Calculated properties

thermal ALD of Ir on Ir(100) using Ir(C₂H₄)₂(acac) and Si₂H₆, doses: 10 Pa for 2 s then 100 Pa for 10 s, with 5 s purges, acac: acetylacetonate by a mean-field microkinetic model on r²SCAN+rVV10//rev-vdW-DF2 (worse than guessing on published processes) (remark: this model missed its lab check; the precursor already loosens a ligand as it lands; the model has no sink for the precursor's carbon, so any that stays limits growth; no growth of Ir, with solid SiC favoured; that may be false, as this functional puts deposition too far uphill) -> net areal density of Ir atoms added per cycle at 200 °C 0.00 atoms/nm², net areal density of Ir atoms added per cycle at 300 °C 0.00 atoms/nm², net areal density of Ir atoms added per cycle at 400 °C 0.00 atoms/nm²